When a vacancy–Hf defect pair (V(O)–Hf(Y)) in C-type yttrium(III) oxide (charge 0, spin 1/2, on the Y site with 6 O at a mean 2.28 Å, about C1 symmetry, nucleus: Y with 5 O at 2.27 to 2.34 Å, 3.92 Å from the atom with the most spin) is calculated with DD-PBE0 on HSE06 geometries, the atomic spin population (Voronoi partitioning) is 0.205 electrons. When an Ir substitutional on Si in 3C-silicon carbide (F-43m) (3C polytype, charge 0, spin 1/2, about Cs symmetry, nucleus: Si with 4 C at 1.88 to 1.91 Å, 3.1 Å from the atom with the most spin) is calculated with PBEsol on HSE06 geometries (remark: probably depends on the cell's size), the atomic spin population (Voronoi partitioning) is 0.007 electrons. We ran HSE on a Ta–S defect pair (Ta(Hf)–S(O)) in monoclinic hafnium dioxide (P21/c) (charge 0, spin 1/2, on the O site with 3 Hf at a mean 2.08 Å, about C1 symmetry, nucleus: Hf with 7 O at 2.04 to 2.23 Å, 3.49 Å from the atom with the most spin) and found that its atomic spin population (Voronoi partitioning) is 0.005 electrons and its d-orbital spin population in the atom's PAW sphere is 0.005 electrons. When a vacancy–B defect pair (V(O)–B(Si)) in zircon-type hafnium orthosilicate (charge 0, spin 1/2, about Cs symmetry, nucleus: Hf with 8 O at 2.12 to 2.29 Å, 6.58 Å from the atom with the most spin) is calculated with r2SCAN on HSE06 geometries, the atomic spin population (Voronoi partitioning) is 0.004 electrons. We ran r2SCAN on HSE06 geometries on a P-vacancy complex (V(Ge)–P(Ge)) in diamond-cubic germanium (Fd-3m) (at the measured lattice, charge 0, spin 1/2, about Cs symmetry, nucleus: Ge with 4 Ge at 2.44 to 2.49 Å, 5.86 Å from the atom with the most spin, mean of 2 alike) (remark: probably depends on the cell's size; sensitive to the k-mesh) and found that its atomic spin population (Voronoi partitioning) is 0.036 electrons. When La on Zr's site next to W on Hf's site in HfZrO4 (Pc) (polar orthorhombic phase, Hf and Zr in alternate (001) planes, charge -1, spin 1, about C1 symmetry, nucleus: La with 8 O at 2.24 to 2.90 Å, part of the defect, 3.76 Å from the atom with the most spin) is calculated with DD-PBE0 on HSE06 geometries, the atomic spin population (Voronoi partitioning) is 0.006 electrons. We ran PBEsol on HSE06 geometries on a Sn–Pt defect pair (Sn(Si)–Pt(Si)) in diamond cubic silicon (charge -1, spin 1/2, about C1 symmetry, nucleus: Si with 4 Si at 2.31 to 2.36 Å, 3.88 Å from the atom with the most spin) (remark: not a gapped ground state in this method; sensitive to the k-mesh) and found that its atomic spin population (Voronoi partitioning) is 0.010 electrons. We ran HSE on a Si substitutional on P in cubic gallium(III) phosphide (charge 0, spin 1/2, about Cs symmetry, nucleus: Ga with 1 Si at 2.36 Å and 3 P at 2.36 to 2.38 Å, 2.36 Å from the atom with the most spin) (remark: probably depends on the cell's size; sensitive to the k-mesh) and found that its atomic spin population (Voronoi partitioning) is 0.000 electrons, its s-orbital spin population in the atom's PAW sphere is -0.003 electrons, its p-orbital spin population in the atom's PAW sphere is -0.004 electrons and its d-orbital spin population in the atom's PAW sphere is 0.006 electrons. When a Na–N defect pair (Na(i)–N(O)) in low quartz (silicon dioxide) (charge -1, spin 1/2, about C1 symmetry, nucleus: Si with 4 O at 1.66 to 1.76 Å, with the most spin) is calculated with r2SCAN on HSE06 geometries (remark: this charge is never the stable one), the atomic spin population (Voronoi partitioning) is 0.451 electrons. When a Sc–Li defect pair (Sc(Ga)–Li(Ga)) in wurtzite gallium(III) nitride (charge -1, spin 1/2, about C1 symmetry, nucleus: Sc with 4 N at 1.99 to 2.11 Å, part of the defect, 4.65 Å from the atom with the most spin) is calculated with HSE, the atomic spin population (Voronoi partitioning) is 0.002 electrons, the p-orbital spin population in the atom's PAW sphere is 0.001 electrons and the d-orbital spin population in the atom's PAW sphere is 0.001 electrons.